Computed values

Mo₅Ti₅Ge₂B₄ [#79]; r2SCAN; magnetic moment: 0.00 μB per atom
Ni₈Mg [#123]; r2SCAN; magnetic moment: 0.57 μB per atom
ZrMgLa₂O₆ [#14]; r2SCAN; magnetic moment: 0.00 μB per atom
AlYI [#164]; r2SCAN+rVV10; magnetic moment: 0.00 μB per atom
Y7Fe14Co8 [Fm-3m]; r2SCAN; magnetic moment: 1.62 μB per atom
Ru₇Sc₄Ge₆ [#229]; r2SCAN; magnetic moment: 0.00 μB per atom
TiCr₂O₆ [#15]; PBE; magnetic moment: 0.44 μB per atom
Al₃LuSbSe₅ [#162]; r2SCAN+rVV10; magnetic moment: 0.00 μB per atom
NiTa₂P [#38]; r2SCAN; magnetic moment: 0.00 μB per atom
ScTeBr [R3m]; r2SCAN+rVV10; magnetic moment: 0.00 μB per atom
LuPt2Ge2 [P4/nmm]; r2SCAN; magnetic moment: 0.00 μB per atom
AuMnSe₄ [#10]; r2SCAN (remark: the magnetic order is undecided); magnetic moment: 0.67 μB per atom
Si9P4H18 [R3]; r2SCAN; magnetic moment: 0.00 μB per atom
NaBF₄ [#121]; r2SCAN; magnetic moment: 0.00 μB per atom
URh3Be2 [P6/mmm]; PBE; magnetic moment: 0.33 μB per atom
RaAgO2Br [Cmcm]; r2SCAN+rVV10; magnetic moment: 0.00 μB per atom
LiOsO3 [Pnnm]; r2SCAN; magnetic moment: 0.00 μB per atom
CuTiZr [#107]; r2SCAN; magnetic moment: 0.00 μB per atom
PbInTi₆N [#99]; LDA; magnetic moment: 0.00 μB per atom
Ag₂Cs₂GeS₄ [#70]; r2SCAN+rVV10; magnetic moment: 0.00 μB per atom
AlNiTh [#189]; r2SCAN; magnetic moment: 0.00 μB per atom
CrO₃H₂ [#1]; r2SCAN; magnetic moment: 0.33 μB per atom
CuMnY [#12]; r2SCAN; magnetic moment: 0.00 μB per atom
W₉O₂₄Cl₅ [#3]; r2SCAN; magnetic moment: 0.00 μB per atom
KMn3O6 [P21/c]; r2SCAN+U; magnetic moment: 0.30 μB per atom
PtBaF₄ [#140]; PBE; magnetic moment: 0.00 μB per atom
LaPt [Pnma]; PBE; magnetic moment: 0.00 μB per atom
Li2MgBi [Fm-3m]; r2SCAN; magnetic moment: 0.00 μB per atom
NaRuO2 [Fd-3m]; r2SCAN; magnetic moment: 0.25 μB per atom
Ir₃TeI₃Br₄ [#156]; r2SCAN; magnetic moment: 0.00 μB per atom
MgTl₆I₁₀ [#163]; r2SCAN+rVV10; magnetic moment: 0.00 μB per atom
NiMgSrH₄ [#198]; r2SCAN; magnetic moment: 0.00 μB per atom